First-principles data

crystal; system; theory; remark; result
4H-SiC(11-20) with H on all other sites; "reaction PH3(g) → PH2* + H* (dissociative adsorption; PH2 goes to the Si atom and H to the C atom) at two bonded surface atoms (bare Si and bare C), 1.07 nm² cell"; r²SCAN+rVV10; -; "length of the new P-Si bond in the product 2.28 Å; length of the new H-C bond in the product 1.10 Å"
hydrogen-terminated Si(111) surface; "reaction PH3(g) + H* → PH2* + H2(g) (exchange with a surface group; the two bonds swap partners) at a surface Si atom, 1.15 nm² cell"; r²SCAN+rVV10; -; length of the new P-Si bond in the product 2.27 Å
uncovered Si0.25Ge0.75(001) growth surface with 2×1 surface symmetry; reaction PH3(g) → PH2* + H* (dissociative adsorption) at the two atoms of one dimer (bare Si and bare Si), 2.51 nm² cell; r²SCAN+rVV10; one random arrangement of the alloy; "length of the new P-Si bond in the product 2.27 Å; length of the new H-Si bond in the product 1.49 Å"